First-principles data

| crystal | symmetry | theory | mean electron mass [electron masses] |
|---|---|---|---|
| GaAlB2As4 | Ima2 | r²SCAN | 0.19 |